DFT results

crystal, symmetry, system, theory, remark, result
3C-silicon carbide, -, Fe incorporated on the C sublattice (Fe_C), DD-RSH-CAM, this method missed its lab check on levels, ZPL position for electron capture by a center of charge +3 1.39 eV; structural relaxation energy after a defect of charge +3 captures an electron 0.26 eV; average phonon energy for electron capture in charge state +3 87 meV; classical CC-diagram barrier to nonradiative electron trapping by a defect of charge +3 1.25 eV; peak emission energy Eem for electron capture at charge +3 (if radiative) 1.14 eV; PL band width W(300 K) for electron capture by the +3 state 0.37 eV
porous organosilicate glass (SiCOH) with two methyl groups to three Si (modelled as Si27C18O45H54), -, "reaction Si-O + H2 → Si-H + H-O of one molecule with one Si-O bond, at one 1.64 Å bond picked for a low transition state and for a low product, with the attacked Si bonded to 3 O and 1 C, and the leaving O to 2 Si at an angle of 128° to the bond", transition-state theory on r²SCAN+rVV10, not checked against measurements; the glass is a bond-switching model; may be several orders of magnitude too high; no tunnelling or back reaction, base-10 logarithm of the unimolecular rate constant in s⁻¹ for reaction of the pre-reactive complex at 25 °C -29.0; reaction rate per bond at 25 °C in equilibrium with a gas reservoir at 1 bar (log10 of the value in s⁻¹) -36.4
the aqueous cleavage of the Sn-O bond of Sn(OH)3-OSn(OH)2CH3 (a cluster model of a tin-oxo resist) by H3PO4, -, "3 further explicit waters, etchant at 1 mol/L, a path on which the metal first binds the new group", ωB97M-V/SMD//B3LYP-D4, "this method missed its lab check; rough, as its top isn't a saddle; the metal has fewer neighbors than in many solids, so may react far more easily than its film; the metal may hold too few waters; ωB97M-V's barriers on metals are below measured ones; forms with a further bridge, which can be much lower, were left out", ΔG‡ component at 25 °C from the electronic energy in vacuum 8.3 kJ/mol; contribution of implicit solvation to the free energy of activation at 25 °C 40.2 kJ/mol; ZPE correction to the activation free energy at 25 °C 3.1 kJ/mol; thermal enthalpy correction to ΔG‡ (excluding ZPE) at 25 °C -1.2 kJ/mol; entropic contribution (−TΔS‡) to the Gibbs free energy of activation at 25 °C 1.7 kJ/mol
a-InZnO (In:Zn = 1:3), -, "O atom (bonded to 1 In and 3 Zn; 3.06 Å from the defect) at interstitial H (charge +1; as a hydroxyl; nearest metals Zn at 2.5 Å, Zn at 2.5 Å, Zn at 2.6 Å, Zn at 2.6 Å and Zn at 2.6 Å)", r2SCAN meta-GGA, such values missed their lab check; a learned potential made the glass; includes a lasting rearrangement of the glass, ¹⁷O C_Q 2.66 MHz; electric field gradient asymmetry parameter 0.39
gas-phase reaction SiBr(CH3)3 → SiBr(CH3)2 + CH3, -, -, RPBE//PBE0-D3(BJ), not checked against measurements, reaction enthalpy at 298 K 334.6 kJ/mol
elementary step CH3CH(CH3)NC(CH3)O* + * → CH3C(CH3)NC(CH3)O* + H* on Cu(111), -, -, optB88-vdW//rev-vdW-DF2, not checked against measurements, ΔEr (each adsorbed species calculated separately) 0.94 eV
single gas-phase pair of neutral Se and Lu atoms, -, "lowest electronic state found, head-on collision, by centre-of-mass energy", scalar-relativistic CCSD(T), not checked against measurements, turning-point distance for a collision energy of 1000 eV 0.669 Å
rutile stannic oxide, "P42/mnm, #136", "S incorporated on the O sublattice (S_O), charge 0, atom: O with 3 Sn at 1.94 to 2.04 Å, 4.2 Å from the defect", PBEsol ΔSCF on r²SCAN geometries, such values missed their lab check, O 1s binding energy shift with respect to the pristine bulk 0.45 eV
α-cristobalite SiO2(101) with 4.9 Q3 silanols per nm², -, "etch step (*O)2(*S)SiF + H(g) → (*O)(*S)SiF• + *OH (H• breaking the Si-O back bond, from the O side; S in place of one of the site's O neighbours), 1.63 nm² cell", r²SCAN+rVV10, this method missed its lab check on barriers; a lower path may exist; semilocal DFT tends to lower or remove radicals' barriers, "activation energy Ea, referenced to the adsorbed state 1.46 eV; relative energy of the transition state, with the separated reactants as zero 1.37 eV; reverse activation barrier, Ea,rev 0.65 eV; overall energy barrier (largest energy rise from any state to any later state) 1.46 eV"
monoclinic (P21/c) Hf0.5Zr0.5O2 with Ba on 6.25% of the cation sites and compensating vacancies on 3.12% of the O sites, -, "stress-free, one quasi-random Hf15Zr15Ba2O62 cell", DFT-LDA, not checked against measurements, tr(ε∞)/3 5.11
low-density a-InGaZnO4 (ρ = 4.75 g/cm³), -, "Zn atom (bonded to 4 O; 3.61 Å from the defect) (the lower in coupling of 2 such) at interstitial H (charge +1; as a hydroxyl; nearest metals In at 2.6 Å, In at 2.6 Å, Ga at 2.8 Å, Zn at 3.4 Å and In at 3.5 Å)", LAK on r²SCAN geometries, such values missed their lab check; a learned potential made the glass, ⁶⁷Zn quadrupolar coupling constant C_Q -21.0 MHz
clean Mo(110) surface, -, "bis(tert-butylimido)bis(dimethylamido)molybdenum adsorbed on a full inhibitor layer of (dimethylamino)trimethylsilane (bound by SiMe3(NMe2) → SiC5H14N* + ½ H2; 2.0 per nm²), 1.54 nm² cell", r²SCAN+rVV10, "the inhibitors move aside, over an unknown barrier", "shortest nitrogen–hydrogen distance, from the molecule to an inhibitor 2.37 Å; precursor Mo height relative to the top of the undisturbed layer (highest heavy atom) 1.5 Å; adsorbate net charge from Bader analysis -0.05 e"
Si0.5Ge0.5(100)-(2×1):Cl (one Cl per dimer atom), -, "etch step (*Si)GeCl3 → *SiCl + GeCl2(g) (GeCl2 leaving; once the site has reacted with 2 HCl), at the Ge that starts bonded to Cl at 2.15, Cl at 2.16, Cl at 2.16 and Si at 2.45 Å, whose 2.16 Å bond breaks, whose 2.45 Å bond breaks, 1.22 nm² cell", r²SCAN+rVV10, this method missed its lab check on desorption; includes the strain of a crowded layer; may include the relief of strain in an etched pit; one random arrangement of the alloy, reaction energy to separated products 0.21 eV; E_des of the gaseous product 0.34 eV
C54 TiSi2, Fddd, S on Ti's site, RPBE, not checked against measurements, "relaxation volume ΔV_rel 9.0 Å^3; dE_f/dε for biaxial strain in the (001) plane, tension positive -115 meV/%; strain coefficient of the formation energy for uniaxial stress along [100], tension positive -37 meV/%"
AlMe3 adsorbed on bare bixbyite In2O3(111), -, "coverage 0.56 per nm², intact", RPBE-D3//r²SCAN+rVV10, "not checked against measurements; at best metastable, as a reacted form is lower in r2SCAN+rVV10", adsorption energy referenced to ½ (AlMe3)2 -1.47 eV
"freestanding 2H-MoS2 (monolayer, 4% biaxial tensile strain) with one adsorbed Au atom", -, -, r²SCAN+rVV10, such values missed their lab check, (+/0) CTL above the VBM 0.22 eV; (+/0) CTL below the CBM 0.66 eV; vacuum-aligned ε(+1/0) -5.68 eV
nitrogen incorporated in place of oxygen in an amorphous In-Ga-O network (In-to-Ga ratio of 1 to 5), -, "at an O site originally bonded to Ga at 1.87 Å, Ga at 1.94 Å, In at 2.16 Å", r2SCAN meta-GGA, "a learned potential made the glass; not checked against measurements, and a related check on crystals missed; a single hole may be bound too weakly; one site in one model; includes a lasting rearrangement of the glass", effective correlation energy U -0.03 eV
gas-phase dissociative ionization e⁻ + BH(OMe) → B(OMe) + H⁺ + 2 e⁻, -, -, PBE0-D3(BJ)//ωB97X-D3(BJ), not checked against measurements, thermochemical threshold Eth(0 K) 16.14 eV
single Cu atom adsorbed on the pristine β-Mo2N(001) surface, -, -, transition-state theory on r²SCAN+rVV10 with rev-vdW-DF2's prefactor, this method missed its lab check on barriers; the slab's magnetism may be an artefact, k_hop per path along the easiest direction (T = 25 °C) 4.2e-05 s⁻¹; k_hop per path along the easiest direction (T = 100 °C) 0.13 s⁻¹; k_hop per path along the easiest direction (T = 250 °C) 1300 s⁻¹; k_hop per path along the easiest direction (T = 400 °C) 210000 s⁻¹
heavily doped GaAs (F-43m) with 3.12% substitution of As by S ([S] = 6.9×10²⁰ cm⁻³), -, "periodic array of neutral dopants, at the undoped r2SCAN lattice, no spin-orbit coupling", r2SCAN meta-GGA, the same calculation in HSE06 missed its lab check, calculated band-gap change ΔEg for jellium electron doping of the pure host to the same carrier concentration -0.004 eV
F_i in an Pt(111)/a-HfO2/Pt(111) stack, -, "1.9 Å from the electrode's outer plane at interface 1, 9.9×10¹³ per cm²", r2SCAN meta-GGA, one site in one model; only metastable here; only its sign was checked against measurements, "ΔΦB,n (> 0 when the effective work function increases) 0.06 eV"
SiHN(C(CH3)(NCH3))(CH3) adsorbed at the (10-15) facet of Ru, -, -, rev-vdW-DF2, "some starts fell apart, so it may be short-lived", adsorbate net charge from Bader charge analysis -0.22 e; change in work function due to adsorption of one adsorbate per 1.35 nm² -0.74 eV; highest-frequency harmonic mode of the adsorbate 3032 cm-1
[Cu(H2O)6]²⁺ + CO3²⁻ = [Cu(CO3)(H2O)4] + 2 H2O (aqueous), -, "ligand, in any protonation state: carbonate", PBE0-D3(BJ)/SMD//B3LYP-D4 with 12 explicit outer waters, the same calculation in ωB97M-V/SMD missed its lab check; the method's mean absolute error on like measurements is 2.2 log units, decadic logarithm of the complexation constant at 25 °C 12.7
TaN, P-62m, "interstitial F, under 1 bar each of HF and H2, if no compound forms", r²SCAN+rVV10 on rescaled r²SCAN geometries, not checked against measurements, log10 of the fluorine solubility (atoms per host atom) at 100 °C -25.9; log10 of the fluorine solubility (atoms per host atom) at 400 °C -16.8; log10 of the fluorine solubility (atoms per host atom) at 800 °C -12.5